AgF3Fr in I4/mcm, #140 / r2SCAN / E_form -2.04 eV/atom